DFT results

compound	space group	system	theory	remark	result
WTiSiGe₃	C2	-	LDA (VWN)	-	density of states within about 0.4 eV of the Fermi energy 0.406 states/eV per atom
LaLuCr2CSi2	Cmcm	-	LDA	-	density of states within about 0.4 eV of the Fermi energy 0.848 states/eV per atom
Ag₃SnSe₃	R3̄	neutral Sn antisite on the Ag site (Sn_Ag), supercell size: 28 atoms	vdW-DF	-	density of states within about 0.4 eV of the Fermi energy 0.213 states/eV per atom
ScNiGa₄	P2₁/m	Cd at the Ga position (Cd_Ga) (2-fold site), sublattice concentration 1/16	r²SCAN+rVV10+SOC	-	density of states within about 0.4 eV of the Fermi energy 0.293 states/eV per atom
Ta₂Pd₃	I4/mmm	-	TM	-	density of states within about 0.4 eV of the Fermi energy 0.694 states/eV per atom
Nb₆RhAu	Pm3̄	-	vdW-DF-cx	-	density of states within about 0.4 eV of the Fermi energy 1.028 states/eV per atom
TaTi₂NbAl₄	I4/mmm	-	HSE06	-	density of states within about 0.4 eV of the Fermi energy 0.469 states/eV per atom
CaIr₂Zn₄	I4/mmm	neutral Ir vacancy (V_Ir), supercell size: 28 atoms	optPBE-vdW	-	density of states within about 0.4 eV of the Fermi energy 0.537 states/eV per atom
Nb₂Ni₂GeSi	Pmc2₁	-	HSE12s	-	density of states within about 0.4 eV of the Fermi energy 0.423 states/eV per atom
MgLaAg₂	P6₃/mmc	-	r²SCAN	-	density of states within about 0.4 eV of the Fermi energy 0.697 states/eV per atom
VSe₅	-	Ti at the vanadium position (Ti_V) in a sheet, sublattice concentration 1/6	PBEsol	doubtful	density of states within about 0.4 eV of the Fermi energy 0.281 states/eV per atom
Ti8GaC4	I4/m	Zr substituting for Ti (site 2 of 2), 4.17% Zr	PBEsol	-	density of states within about 0.4 eV of the Fermi energy 0.607 states/eV per atom
LaPtCu₄	P6̄m2	-	PBEsol	-	density of states within about 0.4 eV of the Fermi energy 0.465 states/eV per atom
Cs2MoF6	P-3m1	neutral Cs vacancy, 27-atom cell	PBEsol	-	density of states within about 0.4 eV of the Fermi energy 0.482 states/eV per atom; spin polarization ratio near the Fermi energy 99.89 %; total magnetization of the cell 5 μ_B; largest local spin magnetic moment μ_spin 1.003 μ_B
Hf₂WCr₃	R3̄m	-	optB86b-vdW	-	density of states within about 0.4 eV of the Fermi energy 0.693 states/eV per atom
Sr₂Rh₄CuSb₃	P4̄m2	neutral Sr vacancy (V_Sr), supercell size: 30 atoms	HISS	-	density of states within about 0.4 eV of the Fermi energy 0.454 states/eV per atom
BaPdCu₅P₂	P4/mmm	-	AM05	-	density of states within about 0.4 eV of the Fermi energy 0.358 states/eV per atom
Sr₃Al₁₁	C2/m	Tl at the Al position (Tl_Al) (12-fold site), sublattice concentration 1/22	SOGGA	-	density of states within about 0.4 eV of the Fermi energy 0.384 states/eV per atom
W₃O₈	P2/c	Ta at the W position (Ta_W) (site 1 of 2), sublattice concentration 1/12	HSE06	doubtful: the cell isn't fully relaxed	density of states within about 0.4 eV of the Fermi energy 0.176 states/eV per atom
ZrTi₅N₆	P4/mmm	neutral interstitial N (Nᵢ), supercell size: 48 atoms	PBEsol	-	density of states within about 0.4 eV of the Fermi energy 0.386 states/eV per atom
Ca2CuO3	Immm	Na substituting for Ca, 1 in 10	BEEF-vdW	-	density of states within about 0.4 eV of the Fermi energy 0.102 states/eV per atom
NbWTe₄	P3̄m1	Ta at the W position (Ta_W), sublattice concentration 1/6	HSE03	-	density of states within about 0.4 eV of the Fermi energy 0.493 states/eV per atom
trinickel silicide	Pm3̄m	Mo at the Si position (Mo_Si), sublattice concentration 1/8	HSE06	-	density of states within about 0.4 eV of the Fermi energy 0.292 states/eV per atom
Pd₃Se₈	R3̄	-	PBEsol	-	density of states within about 0.4 eV of the Fermi energy 0.484 states/eV per atom